Calculated properties

## YNi4Ge (Cmmm)
PBEsol results
lowest optical phonon at the zone centre (negative if imaginary): 108.3 cm⁻¹

## AuLi2PSe4 (I-42m, tetragonal)
mTASK results
hole mass (harmonic mean over directions): 1.103 m_e

## SrAuSb (P-6m2, hexagonal), -0.8% [11-20] uniaxial strain
PBEsol results
computed band gap: 0.00 eV

## ordered In0.2Ga0.8As (I-4m2, tetragonal)
r2SCAN+D4 results
electron effective mass: 0.04 m_e

## Ag2CdZrS4 (I-42m, tetragonal), (100) plane strained biaxially by -1%
PBEsol results
volume: 23.5 Å³/atom

## CoRh7 (Fm-3m, cubic)
r²SCAN results
remark: not the ground state
density of states within about 0.2 eV of the Fermi level: 1.031 states/eV per atom
spin polarisation near the Fermi level: -9.26 %
largest spin moment on one atom: 2.331 μB

## Ti6Nb4CoPd (I4/mmm)
r²SCAN results
density of states within about 0.4 eV of the Fermi level: 1.252 states/eV per atom
highest zone-centre vibration of the computed cell: 268.4 cm⁻¹
energy of mixing from Ti3Nb2Pd and Ti3Nb2Co in the P4/mmm structure: 21.11 meV/atom

## LaNi4Zn (Cmmm)
PBEsol results
elastic Debye temperature: 360.7 K

## ScPdPtZn (F-43m)
LDA results
lowest optical phonon at the zone centre (negative if imaginary): 109.3 cm⁻¹

## NbWTi2C4 (R3m)
PET-OMAD-S (machine-learned potential) results
shear modulus (Hill average): 156.4 GPa
Young's modulus (Hill average): 394.5 GPa
elastic constant C11: 475.9 GPa
elastic constant C12: 153.3 GPa
elastic constant C13: 193.4 GPa
elastic constant C33: 440.8 GPa

## Cs2Ag2ZrS3Se (P1)
r²SCAN results
elastic Debye temperature: 183.3 K

## YSc2GaC (P4/mmm, tetragonal)
r2SCAN+rVV10 results
formation energy: -0.74 eV/atom